DFT-PBEsol gives Ca2Ge4HfMg2Sc (Amm2) (+1.6% biaxial strain parallel to (001)) an electronic density of states near the Fermi level (within about 0.2 eV) of 0.362 states/eV per atom, an E_strain of 4.652 meV per atom and an average in-plane normal stress (+ tensile, − compressive) of 2.384 GPa.